Formula; Functional; Valence band lineup (ZnSe measured from LaCuOSe) [eV]; Conduction band lineup (ZnSe measured from LaCuOSe) [eV]
cubic ZnSe(100)/tetragonal LaCuOSe(102) heterointerface; r²SCAN+rVV10 with HSE06 band edges; -0.510; -0.792